compound & symmetry & system & functional & remark & result \\
\hline
amorphous SiO$_{2}$ surface with 4.1 OH groups per nm² & - & loss peak (mostly the bend of OH bonded to Hf and Si) in the infrared difference spectrum (after less before, reacting groups only, field normal to the surface, 20 cm-1 line width) of the step O-H* + O-HfCl3* → (O)2HfCl2* + HCl (earlier: HfCl4 binds at O-H and loses Cl as HCl), 1.5 nm² per periodic cell & r2SCAN+rVV10 & such values missed their lab check in r2SCAN+rVV10; one small patch, and a learned potential made the glass; the product may have lower forms & harmonic wavenumber 1212 cm-1 \\
c-Si & - & defect pair of interstitial C and interstitial O ($\mathrm{C_{i}}$–$\mathrm{O_{i}}$), charge 0, Cs symmetry, local vibrational mode: the 3rd highest of 5 & HSE06 at r2SCAN's lattice & - & harmonic wavenumber (64-site cell, one k-point) 760 cm-1 \\
HfZrO$_{4}$ & Pc & interstitial N ($\mathrm{N_{i}}$), polar orthorhombic phase, Hf and Zr in alternate (001) planes, charge +3, C1 symmetry, local vibrational mode: the highest of 2 & PBEsol at r2SCAN's lattice & its lab check passed, but had no case like this & harmonic wavenumber 1004 cm-1 \\